Simulation summary

## tetragonal (P42/nmc) HfO2 with La on 6.25% of the cation sites, compensating vacancies on 1.56% of the O sites and uncompensated vacancies on 1.56% of the O sites, stress-free, one quasi-random Hf30La2O62 cell
DFT-r2SCAN results
remark: not checked against measurements; the tetragonal cell is distorted, and is tetragonal only on average
mean optical permittivity: 4.85

## monoclinic (P21/c) ZrO2 with Se on 1.56% of the anion sites, stress-free, Zr32O63Se cell
DFT-HSE06 results
remark: not checked against measurements
mean optical permittivity: 4.67

## t-phase Hf₀.₅Zr₀.₅O₂ (P42/nmc) with 3.12% Mg (cation-site basis) and 1.56% compensating O vacancies (O-site basis), stress-free, one quasi-random Zr16Hf15MgO63 cell
DFT-PBEsol results
remark: not checked against measurements; the cell is held, and may deform if free
mean optical permittivity: 5.31

## P42/nmc-phase Hf₀.₅Zr₀.₅O₂ whose cation sites are 3.12% Al and whose anion sites are 1.56% F, stress-free, one quasi-random Zr16Hf15AlO63F cell
DFT (LDA) results
remark: not checked against measurements
mean optical permittivity: 5.32